At the r2SCAN molecular dynamics level, one impact of a neutral 14 eV Ar atom on graphite cut parallel to the (0001) plane (impact at 60° to the surface normal on a slab at 0 K, incoming line at perpendicular distances of 1.74 and 1.03 Å from two uppermost C atoms, depth positive below the highest host atom and negative above) (remark: one trajectory, not a mean) shows an instantaneous slab kinetic energy (t = 43.7 fs) of 0.91 eV, an instantaneous slab kinetic energy (t = 51.1 fs) of 1.44 eV, an instantaneous slab kinetic energy (t = 70.3 fs) of 1.85 eV, an instantaneous slab kinetic energy (t = 89.6 fs) of 2.11 eV, an instantaneous slab kinetic energy (t = 108.9 fs) of 1.92 eV and an instantaneous slab kinetic energy (t = 128.1 fs) of 1.59 eV.
At the r2SCAN molecular dynamics level, one impact of a neutral 6.8 eV Xe atom on clean Pt(111) (impact at 45° to the surface normal on a slab at 0 K, incoming line at perpendicular distances of 0.94 and 1.90 Å from two uppermost Pt atoms, depth positive below the highest host atom and negative above) (remark: one trajectory, not a mean) shows an instantaneous slab kinetic energy (t = 387.1 fs) of 1.21 eV.
At the r2SCAN molecular dynamics level, one impact of a neutral 50 eV Ar atom on fluorinated (-111) surface of monoclinic HfO2 with 18.3 fluorine atoms per square nanometer (incident along the normal, aimed at a point 0.1 Å from the middle of the widest gap between the top atoms, on a line that passes 1.73 Å from F 1.0 Å above the top and 1.85 Å from F 0.3 Å above the top, slab at 0 K, depths below the host's highest atom, negative above it) (remark: one trajectory, not a mean) shows an instantaneous slab kinetic energy (t = 0.8 fs) of 0.00 eV, an instantaneous slab kinetic energy (t = 5 fs) of 0.00 eV, an instantaneous slab kinetic energy (t = 9.2 fs) of 0.00 eV, an instantaneous slab kinetic energy (t = 13.4 fs) of 0.11 eV, an instantaneous slab kinetic energy (t = 17.8 fs) of 0.90 eV and an instantaneous slab kinetic energy (t = 23.1 fs) of 7.38 eV.
At the r2SCAN molecular dynamics level, one impact of a neutral 25 eV Ar atom on F-Si(100)(2×1) with one Si-F bond on each dimer atom (incident along the normal, aimed at a point 0.1 Å from the highest atom, which is F, on a line that passes 0.11 Å from F 1.5 Å above the top and 0.60 Å from Si at the top, slab at 0 K, depths below the host's highest atom, negative above it) (remark: one trajectory, not a mean) shows an instantaneous slab kinetic energy (t = 88.1 fs) of 12.10 eV, an instantaneous slab kinetic energy (t = 129.5 fs) of 5.71 eV, an instantaneous slab kinetic energy (t = 213.5 fs) of 9.02 eV, an instantaneous slab kinetic energy (t = 294.3 fs) of 8.91 eV, an instantaneous slab kinetic energy (t = 387.3 fs) of 7.38 eV and an instantaneous slab kinetic energy (t = 441.3 fs) of 6.56 eV.
At the r2SCAN molecular dynamics level, one impact of a neutral 25 eV He atom on bare W(100) (incident along the normal, on a line that passes 1.19 Å from W at the top and 1.11 Å from W 1.5 Å below the top, slab at 0 K, depths below the host's highest atom, negative above it) (remark: one trajectory, not a mean) shows an instantaneous slab kinetic energy (t = 82.1 fs) of 0.53 eV.
At the r2SCAN molecular dynamics level, one impact of a neutral 25 eV Ar atom on initially bare Cu(111), after adding 9.1 Cl per nm² (incident along the normal, on a line that passes 0.30 Å from Cu 0.5 Å below the top and 1.30 Å from Cu 2.5 Å below the top, slab at 0 K, depths below the host's highest atom, negative above it) (remark: one trajectory, not a mean) shows an instantaneous slab kinetic energy (t = 40.9 fs) of 16.23 eV, an instantaneous slab kinetic energy (t = 58.3 fs) of 14.59 eV, an instantaneous slab kinetic energy (t = 76 fs) of 12.00 eV, an instantaneous slab kinetic energy (t = 92.5 fs) of 10.82 eV, an instantaneous slab kinetic energy (t = 108.9 fs) of 9.41 eV and an instantaneous slab kinetic energy (t = 125.1 fs) of 7.42 eV.
At the r2SCAN molecular dynamics level, one impact of a neutral 25 eV Ar atom on structurally rearranged model of a-Si3N4 with F and NH species (projectile launched perpendicular to the surface, aimed to miss hydrogen 1.0 Å deep by 0.33 Å and nitrogen 1.8 Å deep by 0.78 Å, 0 K substrate, depths taken from the highest host atom, negative above it) (remark: the total energy wasn't well conserved; one trajectory, not a mean; a learned potential made the glass) shows an instantaneous slab kinetic energy (t = 311.9 fs) of 7.00 eV.
According to r2SCAN molecular dynamics, one impact of a neutral 25 eV Xe atom on monolayer of MoS2 (incident along the normal, on a line that passes 1.44 Å from S at the top and 1.89 Å from S at the top, slab at 0 K, depths below the host's highest atom, negative above it) (remark: one trajectory, not a mean) has an instantaneous slab kinetic energy (t = 65.5 fs) of 4.38 eV, an instantaneous slab kinetic energy (t = 108 fs) of 5.02 eV, an instantaneous slab kinetic energy (t = 184.4 fs) of 8.29 eV, an instantaneous slab kinetic energy (t = 205.6 fs) of 9.39 eV, an instantaneous slab kinetic energy (t = 226.4 fs) of 11.29 eV and an instantaneous slab kinetic energy (t = 265.9 fs) of 7.50 eV.